Simulation summary

At the HSE06-D3(BJ)//r2SCAN+rVV10 level, the reaction Co(Me2amd)* + Cl* + H(Me2amd)(g) → Co(Me2amd)2* + HCl(g) (Me2amd = N,N'-dimethylacetamidinate) at the added Co atom (originally bonded to 4 Cl) on CoCl$_2$(10$\bar{1}$4) surface with one added formula unit of CoCl$_2$ (1.49 nm² surface cell) (remark: not checked against measurements; another spin state is close in energy) shows an energy of reaction for ligand uptake of 0.33 eV.
At the CCSD(T)//ωB97X-D3(BJ) level, the dissociation of WH$_2$Cl$_2$ into WHCl$_2$ and H in the gas phase (remark: not checked against measurements) shows a BDE(0 K) of 2.87 eV.
According to ωB97M-V/C-PCM//B3LYP-D4, the formation of Al(OH)₂(NH₂)(H₂O) and AlCl(OH)₂(H₂O) from HCl and Al(OH)₂(NHAl(OH)₂(H₂O))(H₂O) in aqueous solution (undissociated molecules at 1 mol/L in pure water, no explicit solvent) (remark: checked against only a few measurements) has a ΔG$_{rxn}$ at 25 °C of -64.3 kJ mol⁻¹.
At the PBEsol + non-self-consistent spin-orbit coupling on rescaled r2SCAN geometries level, a freestanding nanowire (growth direction [111], diameter 1.19 nm) of W (space group Im$\bar{3}$m) (longitudinal transport at 300 K, 19 atoms per period) (remark: not checked against measurements) shows a ballistic conductance at -0.2 eV relative to the Fermi level of 15.5 G₀, a ballistic conductance at -0.1 eV relative to the Fermi level of 14.6 G₀, a ballistic conductance at +0.1 eV relative to the Fermi level of 17.1 G₀ and a ballistic conductance at +0.2 eV relative to the Fermi level of 16.3 G₀.
According to r2SCAN-D4//ωB97X-D3(BJ), the reactant complex of the gas-phase abstraction Rh(Me-amd)(CO)2 + OH → Rh(CH3NC(CH2)NCH3)(CO)2 + H2O (doublet; Me-amd: N,N'-dimethylacetamidinate) (remark: not checked against measurements) has an enthalpy change from the free reactants at 298 K of -125.4 kJ mol⁻¹.
According to a mean-field microkinetic model on r2SCAN+rVV10//rev-vdW-DF2 (worse than guessing on published processes), thermal ALD cycle MoF$_5$/purge/HI/purge/H$_2$/purge for Mo growth on Mo(110) (doses: 10 Pa for 2 s then 100 Pa for 10 s then 100 Pa for 10 s, with 5 s purges) (remark: this model missed its lab check; self-limited growth; growth that counts as self-limited may still rise with the dose) has a net Mo growth per cycle at 300 °C of 0.30 atoms/nm² and a net Mo growth per cycle at 400 °C of 1.9 atoms/nm².
According to DD-r2SCAN, interstitial N in alpha-quartz SiO2 (space group P3221) (net spin 0 μB at charge -1 and 1 μB at charge -2, in a metastable form at charge -1) (remark: a lower electronic state was found; one charge is never the lowest (negative U); from an extrapolated curve; such values missed their lab check) has a Franck–Condon shift d$_{FC}$ in charge state -2, from the geometry of charge state -1 of 5.97 eV.
At the optB88-vdW//rev-vdW-DF2 level, the cleavage of adsorbed CH$_3$C into CH$_3$* and C* at the γ-TiAl(110) surface terminated by Al atoms (remark: not checked against measurements) shows a ΔE$_{rxn}$ (species adsorbed separately) of 0.27 eV.
At the DFT-r2SCAN level, the complex formed by a substitutional Sb dopant and an O interstitial in diamond cubic Si (charge +1, C1 but nearly Cs symmetry, atom: the defect's O, with 2 Si as neighbours) shows a bond angle θ(Si-O-Si) of 170 °.
According to HSE06 on r2SCAN geometries, an O atom (bonded to 4 Zn; 3.51 Å from the defect) at an O vacancy holding one H (charge +1; as H on metal; the missing O was bonded to 4 Zn; nearest metals Zn at 1.7 Å, Zn at 2.1 Å, Zn at 2.8 Å, Zn at 3.2 Å and Zn at 3.6 Å) in amorphous gallium-zinc oxide (1:5 Ga:Zn) (remark: such values missed their lab check; a learned potential made the glass; includes a lasting rearrangement of the glass) has a ¹⁷O quadrupole coupling constant (C_Q) of -2.90 MHz.
According to DFT-r2SCAN, the hcp Ru(0001) / 3.5 C atoms per nm² / hcp Ru(0001) junction (listed from the bottom up, close-packed rows parallel) (remark: an idealized interface) has a q$_{Bader}$(C), interlayer average of -0.89 e and a smallest distance between an carbon atom and any ruthenium atom of 2.02 Å.
According to PBE0-D3(BJ)//ωB97X-D3(BJ), the gas-phase dissociation CoCl2(C2H4) → CoCl2 + C2H4 (remark: not checked against measurements) has a BDE(0 K) of 0.60 eV.
At the LAK on r2SCAN geometries level, an In atom (neighbours O at 2.08, 2.13, 2.14, 2.41 and 2.58 Å; nearest metal Ga at 3.10 Å; 1.93 Å from the defect) with the most spin in its sphere at an O vacancy holding one H (charge 0; as H on metal; the missing O was bonded to 3 In and 1 Ga; nearest metals In at 1.9 Å, Zn at 2.1 Å, In at 2.3 Å, Ga at 3.0 Å and Ga at 3.5 Å) in amorphous InGaZnO4 of low density (5.53 g/cm³) (remark: not checked against measurements; a learned potential made the glass; the isotropic part lacks core polarization; this form is never the stable one in HSE06) shows an isotropic ¹¹⁵In HFCC of 3849 MHz, a smallest-magnitude principal value of the ¹¹⁵In hyperfine tensor of 3773 MHz, a second-strongest principal hyperfine coupling to the indium-115 nucleus of 3780 MHz and a principal hyperfine parameter A$_{ii}$ of ¹¹⁵In (largest in magnitude) of 3993 MHz.
At the DFT-r2SCAN level, Mg substituting for Ru at the Σ5 (310)[001] symmetric tilt grain boundary in RuAl with the CsCl structure (solute on the Ru site 1.2 Å away from the interface plane, boundary area of 0.84 nm² per solute atom) (remark: not checked against measurements) shows an E$_{seg}$ relative to a substitutional site in bulk RuAl (negative if bound) of 0.06 eV.
According to r2SCAN + T-matrix and Boltzmann transport, the O vacancy in β-Ga$_2$O$_3$ (space group C2/m) (orientation-averaged, oxygen site of coordination number 4, charge state +2, phonon scattering by carriers ignored) (remark: this method missed its lab check on dopants that give free carriers; the defect's scattering is probably a little low; a lower structure may have been missed; this charge state may not be the stable one) has a defect concentration at which κ$_{latt}$(300 K) is 10% below its defect-free value of 4.3e+19 per cm³ and a defect concentration at which κ$_{latt}$(300 K) is 50% below its defect-free value of 7e+20 per cm³.
At the ωB97M-V//ωB97X-D3(BJ) level, the homogeneous gas reaction WOF$_4$ + SiH$_2$Cl$_2$ → W(SiH$_2$ClO)ClF$_4$ (addition route) (remark: not checked against measurements) shows a 298 K activation enthalpy for the singlet channel measured from the separated-reactant asymptote of 76.3 kJ mol⁻¹.
At the RPBE//r2SCAN+rVV10 level, the reaction H2O(g) → O(surface) + H2(g) on clean C(100)-(2×1) surface of diamond, with symmetric dimers, after uptake of 15.8 O atoms/nm² (1.01 nm² surface cell) (remark: r2SCAN+rVV10 missed its lab check on metals; a rebuilt layer, which a real surface needn't reach; r2SCAN+rVV10's magnetism here may be an artefact) shows a mean ΔE$_{rxn}$ from zero up to this coverage of -0.17 eV.
At the DFT (LDA) level, the WSe$_2$ (bottom)/WSSe (top) bilayer with stacking sequence AbA BcB and Se-W-S planes in ascending order (registry given bottom first, anions in caps, strained to a shared lattice constant a) (remark: not checked against measurements) shows an interlayer gap Δz between the interfacial atomic planes of 3.109 Å, an out-of-plane potential difference (top minus bottom, in vacuum) of -746.4 mV, an interlayer shear frequency ω$_S$ in the rigid-layer model of 16.6 1/cm and a layer-breathing mode (LBM) frequency for rigid layers of 25.9 1/cm.
At the r2SCAN ΔSCF on HSE06 geometries level, an Al atom (bonded to 4 O at 1.74 to 1.79 Å; 4.3 Å into the amorphous Al2O3 from the interface) in a stack of As-terminated GaAs(001) capped with Al$_2$O$_3$ (remark: atoms' shifts narrowly missed their lab check; one small model of the interface; the frozen core made Al's shifts 12% off in test molecules) shows an Al 2p chemical shift from the average binding energy in the bulk-like region of the amorphous Al$_2$O$_3$ of -0.60 eV.
According to rev-vdW-DF2//r2SCAN+rVV10, CO adsorbed on Si0.5Ge0.5(100), with OH on each dimer's Si and H on its Ge, on alternate sides of the row (coverage 0.82 per nm², reacted: its C on 1 Ge and 1 Si, inserted into a surface bond, and in the surface 1 Ge-Si bond opened) (remark: not checked against measurements; one random arrangement of the alloy; other products may be lower) has a ΔE$_{ads}$, reactive, from the gas phase (exothermic < 0) of -0.42 eV.
According to ωB97M-V//ωB97X-D3(BJ), the gas-phase dissociative electron attachment e⁻ + PH2(NHMe) → PH2⁻ + NHMe (remark: not checked against measurements) has a thermochemical threshold at 0 K of 1.86 eV.
At the DFT-r2SCAN level, GaAs:O (F-43m, N_O = 8.1×10²⁰ cm⁻³, 3.7% of As sites) (periodically repeated neutral dopants, lattice constants fixed at the undoped r2SCAN values) shows an average relative lattice constant change expected on relaxing the supercell of -0.531 % and a doping-induced linear strain coefficient β (ε = βN) of -6.52 Å³.
According to optB88-vdW//r2SCAN+rVV10, the reaction N-H* + Ru(tmm)(CO)3 → N-Ru(CO)3(tmm·H)* (Ru(tmm)(CO)3 = tricarbonyl(trimethylenemethane)ruthenium) at a full inhibitor layer of benzoic acid (bound by PhCOOH + NH2* → C7H5O2* + NH3; 4.3 per nm²) on non-crystalline Si$_3$N$_4$ with 4.3 surface NH$_2$ and 4.3 surface NH per square nanometer (1.16 nm² supercell) (remark: not checked against measurements; from a constrained structure, not a true saddle; its edge-sharing tetrahedra may be unusually reactive; one patch of a glass that a learned potential made; the slab has a lower form) has an apparent barrier (transition state vs. separated reactants) of 4.33 eV, an activation energy from the adsorbed state of 5.00 eV and a shift of the transition-state energy by the inhibitor, inhibited less uninhibited surface, each at its best site of 4.19 eV.
At the RPBE on r2SCAN geometries level, Al incorporated on the Ta sublattice in Ta$_2$N (space group P$\bar{3}$1m) (chemical potentials bounded by the elemental phases or spontaneous vacancy formation, competing compounds not considered) (remark: not checked against measurements) shows a solution energy of Al under Ta-rich conditions, relative to bulk Al of 1.28 eV and a solution energy of Al under N-rich conditions, relative to bulk Al of 0.11 eV.